First-principles data

IrSbTe (space group P213), (001) surface, 9.6 Å film / PET-MAD-S 1.6 (machine-learned potential) / E<sub>surf</sub>: 1.08 J/m²
Cu4Zr2Te5S (space group Cm) / r²SCAN (remark: doubtful: the gap is so narrow that the bands may be inverted) / average electron effective mass: 1.16 m0
CuAl<sub>5</sub> (space group No. 164), substitutional Au on the Cu site (Au<sub>Cu</sub>), 1-in-4 replacement / r²SCAN / density of states N(E) averaged over approximately E<sub>F</sub> ± 0.4 eV: 0.376 states/eV per atom
HfPd<sub>4</sub>Zn<sub>5</sub> (space group No. 123) / GGA-PBEsol / E<sub>form</sub>: -0.49 eV per atom
IrPdSi<sub>2</sub>(110) surface (space group No. 26), 9.0 Å thick layer / r²SCAN / density of states N(E) averaged over approximately E<sub>F</sub> ± 0.2 eV: 0.386 states/eV per atom
RhPt<sub>2</sub> (space group No. 139), neutral H interstitial defect (H<sub>i</sub>), 27-atom supercell / HSE / density of states N(E) averaged over approximately E<sub>F</sub> ± 0.4 eV: 1.141 states/eV per atom
Nb4Mo5 (space group P-3m1), neutral Mo vacancy (next to 8 Nb), 36-atom cell / r²SCAN / density of states N(E) averaged over approximately E<sub>F</sub> ± 0.4 eV: 0.602 states/eV per atom
SnSi<sub>3</sub>Se<sub>8</sub> (space group No. 5) / MACE-MPA-0 (machine-learned potential) / E<sub>form</sub>: -0.40 eV per atom
Cd<sub>5</sub>Se<sub>3</sub>Te<sub>2</sub>(010) surface (space group No. 160), 6.6 Å thick layer / HSE / mean nearest-neighbour distance: 2.646 angstrom / film thickness (nucleus to nucleus): 5.056 angstrom / closest atom–atom distance: 2.584 angstrom
SrYZn<sub>2</sub>Ga<sub>2</sub> (space group No. 12), substitutional Ta on the Sr site (Ta<sub>Sr</sub>), 1-in-4 replacement / HSE / substitutional energy: 3.18 eV
L12 Ni<sub>3</sub>Sn, substitutional Nb on the Sn site (Nb<sub>Sn</sub>), 1-in-8 replacement / r2SCAN+SOC / substitutional energy: -0.71 eV
CdHgZn2TeSe3 (space group Pm) / HSE12 / calculated energy gap: 1.09 eV
Na<sub>2</sub>CaZn<sub>2</sub>O<sub>4</sub> (space group No. 12) / r2SCAN-L / calculated maximum gap around the Fermi energy: 2.054 eV / calculated energy gap between occupied and unoccupied states: 2.054 eV
TiAu4 (space group C2/m), Bi substituting for Ti, 1 in 6 / TM (remark: doubtful: it includes the strain energy of another functional's geometry) / substitutional energy: 2.13 eV
Mg<sub>2</sub>Ni<sub>3</sub>B (space group No. 166), substitutional Al on the Ni site (Al<sub>Ni</sub>), 1-in-12 replacement / HSE / substitutional energy: -0.19 eV
HfZr<sub>2</sub>TiO<sub>8</sub> (space group No. 44) / HSE / calculated min. direct gap: 4.306 eV